DFT results

Pb3O4 (P42/mbc) by r2SCAN, averaged at 300 K → average hole effective mass 1.66 m_e
herzenbergite (tin(II) sulfide) by a calculation of effective masses (r2SCAN on HSE06's structure, without spin-orbit coupling) → average hole effective mass 0.54 m_e, m*_DOS,e 0.46 m_e, smallest principal value of the conduction-band effective mass tensor 0.20 m_e, m*e along the heaviest axis 0.51 m_e, energy separation to the next conduction band at the CBM 0.93 eV, hole density-of-states effective mass 1.20 m_e [experiment: hole mass 0.95 m_e (orthorhombic, density-of-states), electron mass 0.45 m_e (orthorhombic, density-of-states)]
BeCN2 (Pc) by r2SCAN+rVV10, averaged at 300 K → average hole effective mass 0.83 m_e
YGaTeO6 (P312) by a calculation of effective masses (r2SCAN on HSE06's structure, without spin-orbit coupling) → average hole effective mass 6.32 m_e, m*_DOS,e 0.48 m_e, smallest principal value of the conduction-band effective mass tensor 0.48 m_e, m*e along the heaviest axis 0.53 m_e, energy separation to the next conduction band at the CBM 3.14 eV, hole density-of-states effective mass 16.87 m_e